- CsPmSnS₃ (P2₁/m): r2SCAN+rVV10 5p-projected electron count per Cs site in the occupied bands 6.0, Cs 5p-band center vs. VBM (occupied states) -8.69 eV, 5d-projected electron count per Pm site in the occupied bands 1.8, 5s-projected electron count per Sn site in the occupied bands 1.6, Sn 5s-band center vs. VBM (occupied states) -6.05 eV, 5p-projected electron count per Sn site in the occupied bands 2.0